Computed values

DFT (PBEsol) gives trigonal RbAg3Se2 (P-3m1) (remark: without LO-TO splitting) an ω_max(Γ) of 271 1/cm.
DFT (r2SCAN) predicts that rhombohedral SrCaZrPbO6 (R3) (ε_[1-100] = -0.8%, uniaxial) (remark: without LO-TO splitting) has an ω_max(Γ) of 713 1/cm.
AM05 predicts that cubic lithium antimonide (shear strain of +3.6% between the [110] and [001] directions) (remark: without LO-TO splitting) has an ω_max(Γ) of 394 1/cm.
DFT (r2SCAN) predicts that rock-salt zirconium carbide ((110) in-plane biaxial strain of -1.5%) (remark: without LO-TO splitting) has an ω_max(Γ) of 450 1/cm. Measurements on unstrained ZrC (Fm-3m) find a zone-centre TO phonon of 13 THz, or 434 cm⁻¹ (zone-centre optical mode, TO and LO not distinguished).